Ba3 Fe3 O14 Si2 Ta1 [P321], neutral tantalum-on-silicon antisite (Ta(Si)), 46-atom supercell
functional: DFT (PBEsol)
remark: not the ground state
net spin moment of the cell: 29 μB
largest spin moment on one atom: 3.655 μB